Computed values

formula, symmetry, theory, remark, result
BaAu2Ga2, I4/mmm, PET-OMAD-S (machine-learned potential), without LO-TO splitting, ω_max(Γ) 163 cm^-1
Mn2GaBi3, P-4m2, HSE, -, E_form 0.07 eV/atom
NbMoNiAl, F-43m, RPA@r2SCAN, -, E_form -0.11 eV/atom
Mg3Mn2HgSe6, P3m1, r2SCAN+rVV10, not the ground state, directional harmonic mean hole mass ⟨1/mh*⟩⁻¹ 0.432 m_e; largest local magnetic moment (spin contribution) 4.502 μ_B